{"compound": "TiLi2Na2S2O2", "space_group": "C2/m, no. 12", "method": "HSE06", "average Ti-site bond length (4 nearest neighbors) [Å]": 2.074}